First-principles data

tetragonal ScBiO2S [I4mm] | MACE-MPA-0 (machine-learned potential) | lowest optical phonon frequency at Γ (imaginary shown as negative) 33.61 1/cm
Al4AsSb3 [I-42m], -1.2% biaxial strain in the (001) plane | GGA-PBEsol | lowest optical phonon frequency at Γ (imaginary shown as negative) 64.64 1/cm
tetragonal CdSnO2 [P4mm], P = 2 GPa | r2SCAN+D3(BJ) | lowest optical phonon frequency at Γ (imaginary shown as negative) 115.2 1/cm
VSe2, freestanding sheet, lattice fixed to that of VS2 | GGA-PBE | lowest optical phonon frequency at Γ (imaginary shown as negative) 141.3 1/cm